Calculated properties

compound	theory	remark	interatomic distance R(Ni-I) of the newly created bond in the first product [angstrom]	first-product Mayer bond order for the newly created Ni–I bond	q_Ni (Hirshfeld, product 1) [e]
protolysis of cyclopentadienyl(nitrosyl)nickel by HI in the gas phase, giving NiI(NO) and cyclopentadiene	ωB97X-D3(BJ)	spin-contaminated	2.38	1.16	0.19